DFT results

w-AlN, O–Ti defect pair (O_N–Ti_Al), charge -1, spin 3/2, about C1 symmetry, nucleus: N with 4 Al at 1.85 to 1.91 Å, 3.51 Å from the atom with the most spin
functional: PBEsol on HSE06 geometries
isotropic ¹⁴N hfcc: 13.6 MHz
dipolar hyperfine coupling T of ¹⁴N (A∥ = A_iso + 2T): 0.94 MHz
¹⁴N nuclear quadrupole coupling constant: -0.17 MHz
site spin magnetisation (Voronoi-cell integration): 0.079 electrons